| Crystal | Space group | Case | Theory | Remark | Result |
|---|---|---|---|---|---|
| monoclinic HfO$_{2}$ | - | Ta$_\text{i}$, lowest-energy configuration for each charge state | HSE | the supercell may bias an open shell's anisotropy; not checked against measurements | formation energy sensitivity to equibiaxial tensile strain in the (001) plane for the defect with charge 0, ∂E$_{form}$/∂ε -257 meV/%; dE_f/dε (uniaxial stress ∥ [100], tensile ε > 0, q = 0) -106 meV/% |
| hydroxylated hexagonal La2O3(0001), with 10.0 OH per nm² | - | surface O atom (bonded to 2 La, and to Hf of the adsorbate; accepting an H bond from O; 0.1 Å above the adsorbate-free surface's top heavy atom) beside the adsorbed product of the step O-H* + O-Hf(C5H5)(NMe2)2* → (O)2Hf(C5H5)(NMe2)* + HNMe2 (earlier: HfCp(NMe2)3 binds at O-H and loses NMe2 as HNMe2), coverage 0.83 per nm² | r2SCAN on r2SCAN+rVV10 geometries | one of several forms of this termination; the surface is metastable, as it has a lower form; the product may have lower forms | O Bader charge (ground state) -1.28 e |
| Q³ α-cristobalite SiO$_{2}$(101) surface (4.9 SiOH nm⁻²) | - | band of the O-H stretch of hydrogen-bonded OH bonded to Si (one mode per cell) at the reacting site before the step O-HfCl3* + glycol → O-HfCl2(OCH2CH2OH)* + HCl (earlier: HfCl4 binds at O-H and loses Cl as HCl), simulation cell of 1.6 nm² | rev-vdW-DF2 | not checked against measurements | IR intensity per cell with the field normal to the surface 120 km/mol |
| Hf/N-terminated HfN(100) surface with adsorbed CpHf(N(CH$_{3}$)$_{2}$)3 | - | - | detailed balance with unit sticking on r2SCAN+rVV10//rev-vdW-DF2 | the same calculation in rev-vdW-DF2 missed its lab check on binding energies; some starts fell apart, so it may be short-lived | log10 of the rate constant for desorption in s⁻¹ at 200 °C -8.4; log10 of the rate constant for desorption in s⁻¹ at 300 °C -3.0; log10 of the rate constant for desorption in s⁻¹ at 400 °C 0.8 |
| Ru(10$\bar{1}$0) + 6.5 N/nm² (adsorbed on the bare surface) | - | cell area 0.92 nm² | r2SCAN+rVV10 | from a provisional projection; r2SCAN+rVV10's magnetism here may be an artefact | average ICOHP of the N-Ru bonds for added N coordinated to 3 Ru -4.93 eV; mean ICOBI per N–Ru bond, added N with 3 Ru neighbours 0.75 |
| amorphous InGaO_x (In/Ga = 1/2) | - | O atom (bonded to 1 In and 2 Ga; to 2 In and 2 Ga without the defect; 3.15 Å from the defect) at interstitial H (charge +1; as a hydroxyl; nearest metals Ga at 2.4 Å, Ga at 2.5 Å, In at 3.0 Å, Ga at 3.2 Å and Ga at 3.3 Å) | LAK on r2SCAN geometries | such values missed their lab check; a learned potential made the glass; includes a lasting rearrangement of the glass | oxygen-17 quadrupolar coupling C_Q 4.19 MHz |
| oxygen-vacancy–fluorine complex near the interface of m-HfO$_{2}$(001) grown on a-SiO$_{2}$ | - | 0.8 Å inside the m-HfO$_{2}$ layer, measured from interface 2 | HSE | one site in one model; a lower state of another sort isn't counted; not checked against measurements | binding energy (positive if bound) relative to interstitial F 3.4 Å into the monoclinic HfO2 (Fermi level at the VBM of monoclinic HfO2) 4.15 eV; binding energy (positive if bound) relative to interstitial F 3.4 Å into the monoclinic HfO2 (Fermi level at mid-gap of monoclinic HfO2) 4.15 eV |
| a single Ag adatom on Cu(111) under 1.5% of biaxial tension | - | - | r2SCAN+rVV10 | not checked against measurements | lowest hopping diffusion barrier 0.047 eV |
| InAl3P4 | P-43m | Cr on Al's site, an ordered alloy | HSE | this method missed its lab check on levels | emission linewidth at 300 K for hole capture by the -1 charge state 0.26 eV |
| diamond-cubic Ge | Fd$\bar{3}$m, cubic | C$_\text{Ge}$–H$_\text{i}$ complex, at the measured lattice, charge 0, spin 1/2, about C3v symmetry, nucleus: Ge with 4 Ge at 2.43 to 2.45 Å, 3.78 Å from the atom with the most spin, mean of 3 alike | PBEsol on HSE06 geometries | the isotropic part lacks core polarization | a$_{iso}$(⁷³Ge) -14.5 MHz; anisotropic ⁷³Ge hyperfine coupling constant b (A∥ = a + 2b) -1.53 MHz |
| amorphous InGaZnO_x (In/Ga/Zn molar ratio 4/1/1) | - | O atom (neighbours In at 2.03 Å (which has 5 O), In at 2.12 Å (5 O), In at 2.16 Å (5 O); 2.71 Å from the defect) at an O vacancy holding one H (charge +1; as H on metal; the missing O was bonded to 3 In; nearest metals In at 2.1 Å, In at 2.3 Å, In at 2.5 Å, In at 3.1 Å and In at 3.2 Å) | r2SCAN ΔSCF | not checked against measurements; a learned potential made the glass; without the cell's charged background, about 0.2 eV higher per unit of positive charge | O 1s BE shift vs. mean O BE of the defect-free film -0.48 eV |
| W(110) (clean) | - | band of the bend of CH bonded to two C and Ru (mixed with the C-C stretch of CH bonded to two C and Ru; the 4th highest in wavenumber of 6 such; 2 modes per cell) at the reacting site after the step RuCp2 → Ru(C5H5)* + C5H5*, simulation cell of 1.1 nm² | GGA-PBEsol | such values missed their lab check in r2SCAN+rVV10; the product may have lower forms | harmonic vibrational frequency (intensity-weighted average) 992 1/cm |
| cubic TiRu | Pm$\bar{3}$m, cubic | vacancy-mediated iron diffusion, occupying the Ru lattice site, associated with a missing Ru atom | RPBE on r2SCAN geometries | the same calculation in r2SCAN missed its lab check; an upper bound | Q at fixed vacancy concentration 3.89 eV |
| O interstitial near the amorphous Al$_{2}$O$_{3}$/amorphous InGa$_{3}$Zn$_{2}$O$_{8}$ interface | - | 2.2 Å into the amorphous InGa3Zn2O8 from interface 1, bonded to 1 Al + 1 In + 1 Zn at charge +2, bonded to 2 Al + 1 Ga + 1 Zn at charge -2, Fermi level at the VBM of amorphous InGa3Zn2O8, against O2 molecules | HSE | one site in one model; the defect moves or rebonds away from this site; not checked against measurements | defect formation energy in charge state +1 -0.67 eV |
| interstitial Fe solute atom in hydrogenated amorphous silicon carbonitride SiCN:H (39% H) | - | averaged over the lowest-energy site in each cell | DD-PBE0 on r2SCAN geometries | not checked against measurements; the glass is a bond-switching model | (2+/0) defect level above the top of the valence band 2.23 eV; (0/-) defect level above the top of the valence band 4.14 eV |
| monoclinic ZrO2 | P21/c | La on Zr's site next to Ti on Zr's site, charge 0, spin 1/2, about C1 symmetry, nucleus: Zr with 7 O at 2.02 to 2.36 Å, 2.18 Å from the atom with the most spin | r2SCAN on HSE06 geometries | a lower, rearranged state exists | ⁹¹Zr quadrupole coupling constant C$_{Q}$ -40.8 MHz; Voronoi spin population of the atom -0.015 electrons |
| gaseous Nb(iPr)F4⁻ | - | doublet, anion of: tetrafluoro(isopropyl)niobium | ωB97X-D3(BJ) | - | widest angle at niobium between two Nb–F bonds 178 ° |
| (Ga, Gd)-codoped w-AlN with Ga on 12.5% and Gd on 12.5% of cation sites | - | fully relaxed, one Al$_{36}$Ga$_{6}$Gd$_{6}$N$_{48}$ SQS, lowest unconstrained polarization switching pathway found for 48 f.u. | r2SCAN+rVV10 | not checked against measurements | switching barrier E$_{b}$ 69.1 meV per formula unit |
| wurtzite ZnO | - | Ga$_\text{Zn}$–N$_\text{O}$ complex, lowest-energy configuration for each charge state | HSEsol | not checked against measurements | (+/0) defect level above the top of the valence band 0.50 eV; pressure coefficient of the energy separation from the VBM up to the (+1/0) level -14 meV/GPa; rate of change with pressure of E$_{C}$ − E$_{T}$ for the (+1/0) level 29 meV/GPa |
| Mg atom dissolved interstitially in amorphous Si$_{4}$O$_{5}$N$_{2}$ | - | averaged over the lowest-energy site in each cell | r2SCAN+rVV10 on r2SCAN geometries | not checked against measurements; a learned potential made the glass | (2+/0) defect level above the top of the valence band 1.80 eV |
| zincblende CdTe | F$\bar{4}$3m, cubic | Os$_\text{Cd}$, M$_{tot}$ = 0 μ_B at q = +2, M$_{tot}$ = 1 μ_B at q = +1 | HISS | such barriers missed their lab check, and real ones can be far lower | Marcus barrier for electron capture in charge state +2 0.92 eV; classical hole trapping barrier from configuration-coordinate potential energy curves, defect charge +1 before capture 0.01 eV; E$_{b}$ (Marcus), hole capture, q = +1 0.01 eV |
| gas-phase dissociative electron attachment e⁻ + SiCl3(hfac) → SiCl3⁻ + hfac | - | hfac: hexafluoroacetylacetonato | ωB97M-V//ωB97X-D3(BJ) | not checked against measurements | thermochemical threshold at 0 K 1.27 eV |
| an O vacancy holding one H in amorphous Sn-Zn oxide (Sn:Zn = 1:1) | - | charge 0, with H bonded to Zn at 1.71 Å, Sn at 2.12 Å, and 2.69 Å from the nearest O | r²SCAN | a learned potential made the glass | QTAIM charge of H -0.41 e |
| gaseous CaS | - | name: calcium monosulfide | G0W0@ωB97X-D3(BJ)//ωB97X-D3(BJ) | not checked against measurements | electron binding energy of occupied level 2, numbered downward from the highest with degenerate levels taken together 6.9 eV; electron binding energy of occupied level 3, numbered downward from the highest with degenerate levels taken together 16.6 eV |